DFT results

Calculations on Mg on Zr's site next to a vacancy of O in monoclinic ZrO2 in P21/c (charge -1, spin 1/2, on the O site with 3 Zr at a mean 2.09 Å, about C1 symmetry, nucleus: Zr with 6 O at 2.05 to 2.26 Å, 3.43 Å from the atom with the most spin) with r2SCAN on HSE06 geometries (remark: hardly checked against measurements for such a metal; much of the isotropic part may be the PAW potential's error; the isotropic part is numerically unsure by about 3 MHz; the orbital term is left out, and may be large; the isotropic part lacks core polarization; in a test radical the isotropic part was over 25% off the all-electron value) yield a ⁹¹Zr isotropic hyperfine coupling constant of -53.8 MHz. Calculations on substitutional W on the Hf site paired with an O vacancy in ordered Hf0.5Zr0.5O2 in #7 (polar orthorhombic phase, Hf and Zr in alternate (001) planes, charge -1, spin 1/2, on the O site with 1 Hf and 2 Zr at a mean 2.11 Å, about C1 symmetry, nucleus: Zr with 7 O at 2.03 to 2.32 Å, 3.44 Å from the atom with the most spin) with DD-PBE0 on HSE06 geometries (remark: hardly checked against measurements for such a metal; this charge is never the stable one; the ground state is unsure; the isotropic part is numerically unsure by about 3 MHz; the isotropic part lacks core polarization) yield a ⁹¹Zr isotropic hyperfine coupling constant of -7.25 MHz. With HSE06, we obtain for substitutional N on the O site paired with substitutional N on the O site in zircon-type ZrSiO4 (charge -1, spin 1/2, about C1 symmetry, nucleus: Zr with 7 O at 2.13 to 2.30 Å and 1 N at 2.16 Å, 2.16 Å from the atom with the most spin) (remark: this charge is never the stable one; the isotropic part is numerically unsure by about 3 MHz; the isotropic part lacks core polarization) a ⁹¹Zr isotropic hyperfine coupling constant of 14.4 MHz.